{"formula": "reaction Mo(acac)3(g) + 4 chd(g) → Mo(s) + 7/2 cyclo[CH2CH2CH2CH2CHCH](g) + 3 CH3CCC(CH3)O(g) + 3 CO(g)", "case": "acac: acetylacetonate, chd: 1,3-cyclohexadiene", "xc": "rev-vdW-DF2", "remark": "this method missed its lab check, putting depositions too far uphill", "ΔE_rxn (electronic) [eV]": 7.19, "Gibbs free energy of reaction at 200 °C and 1 bar partial pressure of each gas [eV]": 2.84, "Gibbs free energy of reaction at 300 °C and 1 bar partial pressure of each gas [eV]": 2.00, "Gibbs free energy of reaction at 400 °C and 1 bar partial pressure of each gas [eV]": 1.16}
{"formula": "solid ruthenium formation via RuCl4(g) + 2/3 Al(CH3)3(g) → Ru(s) + 2/3 AlCl3(g) + 2 CH3Cl(g)", "xc": "optB88-vdW//rev-vdW-DF2", "remark": "this method missed its lab check, putting depositions too far uphill", "ΔE_rxn (electronic) [eV]": -3.39, "Gibbs free energy of reaction at 200 °C and 1 bar partial pressure of each gas [eV]": -3.73, "Gibbs free energy of reaction at 300 °C and 1 bar partial pressure of each gas [eV]": -3.81, "Gibbs free energy of reaction at 400 °C and 1 bar partial pressure of each gas [eV]": -3.88}
{"formula": "the reaction NiCp(NO)(g) + 2 SiH3Cl(g) → NiSi2(s) + 5/2 C2H2(g) + 2 H2(g) + NO(g) + 2 HCl(g)", "xc": "RPBE//rev-vdW-DF2", "remark": "this method missed its lab check, putting depositions too far uphill", "ΔE_rxn (electronic) [eV]": 6.25, "Gibbs free energy of reaction at 200 °C and 1 bar partial pressure of each gas [eV]": 2.92, "Gibbs free energy of reaction at 300 °C and 1 bar partial pressure of each gas [eV]": 2.30, "Gibbs free energy of reaction at 400 °C and 1 bar partial pressure of each gas [eV]": 1.67}
{"formula": "reaction Rh(EtCp)(chd)(g) + 13 NH3(g) → Rh(s) + 13 HCN(g) + 43/2 H2(g)", "case": "chd: 1,3-cyclohexadiene", "xc": "r2SCAN+rVV10//rev-vdW-DF2", "remark": "this method missed its lab check, putting depositions too far uphill", "ΔE_rxn (electronic) [eV]": 31.21, "Gibbs free energy of reaction at 200 °C and 1 bar partial pressure of each gas [eV]": 13.00, "Gibbs free energy of reaction at 300 °C and 1 bar partial pressure of each gas [eV]": 10.25, "Gibbs free energy of reaction at 400 °C and 1 bar partial pressure of each gas [eV]": 7.43}
{"formula": "conversion of TiBr4(g) + 2 SiCl4(g) + 6 H2(g) into TiSi2(s) + 4 HBr(g) + 8 HCl(g)", "xc": "rev-vdW-DF2", "remark": "this method missed its lab check, putting depositions too far uphill", "ΔE_rxn (electronic) [eV]": 9.12, "Gibbs free energy of reaction at 200 °C and 1 bar partial pressure of each gas [eV]": 6.78, "Gibbs free energy of reaction at 300 °C and 1 bar partial pressure of each gas [eV]": 6.30, "Gibbs free energy of reaction at 400 °C and 1 bar partial pressure of each gas [eV]": 5.83}
{"formula": "reaction 5 Al(N(CH3)2)3(g) + Ti(N(CH3)2)2Cl2(g) → Al3Ti(s) + 2 AlCl(g) + 17 CH3NCH2(g) + 17/2 H2(g)", "xc": "RPBE//rev-vdW-DF2", "remark": "this method missed its lab check, putting depositions too far uphill", "ΔE_rxn (electronic) [eV]": 22.21, "Gibbs free energy of reaction at 200 °C and 1 bar partial pressure of each gas [eV]": 3.83, "Gibbs free energy of reaction at 300 °C and 1 bar partial pressure of each gas [eV]": 0.64, "Gibbs free energy of reaction at 400 °C and 1 bar partial pressure of each gas [eV]": -2.56}
{"formula": "reaction Ir(MeCp)(cod)(g) + 9/2 CH3OH(g) → Ir(s) + 7 C2H4(g) + 9/2 HCHO(g)", "case": "cod: 1,5-cyclooctadiene", "xc": "rev-vdW-DF2", "remark": "this method missed its lab check, putting depositions too far uphill", "ΔE_rxn (electronic) [eV]": 6.93, "Gibbs free energy of reaction at 200 °C and 1 bar partial pressure of each gas [eV]": 1.19, "Gibbs free energy of reaction at 300 °C and 1 bar partial pressure of each gas [eV]": 0.17, "Gibbs free energy of reaction at 400 °C and 1 bar partial pressure of each gas [eV]": -0.85}
{"formula": "reaction 1/2 Co2(CO)8(g) + 2 SiH3CH3(g) → CoSi2(s) + 4 CO(g) + 2 H2(g) + 2 CH4(g)", "xc": "optB88-vdW//rev-vdW-DF2", "remark": "this method missed its lab check, putting depositions too far uphill", "ΔE_rxn (electronic) [eV]": 1.18, "Gibbs free energy of reaction at 200 °C and 1 bar partial pressure of each gas [eV]": -2.30, "Gibbs free energy of reaction at 300 °C and 1 bar partial pressure of each gas [eV]": -2.98, "Gibbs free energy of reaction at 400 °C and 1 bar partial pressure of each gas [eV]": -3.66}
{"formula": "reaction WBr5(g) + 9/2 SiH3CH3(g) → WSi2(s) + 5/2 SiBr2(g) + 27/4 H2(g) + 9/2 CH3(g), per WBr5 consumed", "xc": "optB88-vdW//rev-vdW-DF2", "remark": "this method missed its lab check, putting depositions too far uphill", "ΔE_rxn (electronic) [eV]": 9.46, "Gibbs free energy of reaction at 200 °C and 1 bar partial pressure of each gas [eV]": 3.55, "Gibbs free energy of reaction at 300 °C and 1 bar partial pressure of each gas [eV]": 2.50, "Gibbs free energy of reaction at 400 °C and 1 bar partial pressure of each gas [eV]": 1.43}